[rev-vdW-DF2//r2SCAN+rVV10] clean 4H-SiC(11-20), etch step CHF3(g) → CF2 (on 1 C and 1 Si) + F (on 1 Si) + H (on 1 C) (CHF3 breaking its C-F bond), 1.07 nm² cell (remark: not checked against measurements; other bonds change too): reaction barrier with respect to the adsorbed reactant = 0.18 eV, transition-state energy relative to the separated reactants = -0.17 eV, transition-state energy relative to the final state, E_TS − E_FS = 2.84 eV, overall activation energy, taken as the largest climb from any state to a later one = 0.18 eV
[HSE06-D3(BJ)//r2SCAN+rVV10] Ge(111) surface with each topmost Ge atom bonded to one H atom, etch step Cl2(g) → Cl (on a further Ge) + Cl (on a further Ge), with the surface's Ge-Ge and Ge-Ge parted, and Ge-H formed (the first reaction of Cl2 near the Ge-Ge back bond of (*Ge)GeCl3; once the site has reacted with 2 HCl), 1.25 nm² cell (remark: r2SCAN+rVV10 missed its lab check on barriers; another bond may react more easily; its electronic state is in doubt): reaction barrier measured from the adsorbed initial state = 0.99 eV, transition-state energy relative to the separated reactants = 0.69 eV, back-reaction barrier = 1.38 eV, effective barrier (largest energy rise from an earlier to a later state along the pathway) = 0.99 eV